HISS predicts that cubic ordered Al0.75Ga0.25 (No. 221) has a bulk modulus K of 78 GPa.
PBEsol gives Ti2CdCl4 (C2/m) (on the lattice of Ti2CdBr4) a bulk modulus K of 7 GPa.
PET-OMat-S (machine-learned potential) predicts that orthorhombic C1 Ga1 Ru2 Y1 (No. 63) has a bulk modulus K of 151 GPa.
PET-OMat-S (machine-learned potential) gives RuNi5 (Cmmm) a bulk modulus K of 193 GPa.
PET-OMat-S (machine-learned potential) predicts that monoclinic Cl4 Cs2 Pb1 (No. 12) has a bulk modulus K of 11 GPa.
PET-OMAD-S (machine-learned potential) gives cubic Ge6 Pt7 Zr4 (No. 229) a bulk modulus K of 172 GPa.
HISS predicts that tetragonal Al3 Cu1 Mo2 (No. 123) has a bulk modulus K of 147 GPa.
MACE-MPA-0 (machine-learned potential) predicts that cubic Li1 Lu1 Ni1 Si1 (No. 216) (on the lattice of LiScNiSi) has a bulk modulus K of 165 GPa.